First-principles data

Formula; Method; Fraction of atoms intermixed into the seed by exchange [%]
Rh on Rh(100), at 490 K and 0.03 ML/s; PBE hop and exchange barriers with kinetic Monte Carlo; 0.0
Cu grown on −2%-strained Pd(100) at 300 K and a deposition rate of 0.02 ML/s; PBE hop and exchange barriers with kinetic Monte Carlo; 0.0
Ag on Pd(100) at +2% strain, at 400 K and 12 ML/s; PBE hop and exchange barriers with kinetic Monte Carlo; 0.0
Ag(100) homoepitaxy under +2% strain at 250 K and a deposition rate of 0.05 ML/s; PBE hop and exchange barriers with kinetic Monte Carlo; 0.0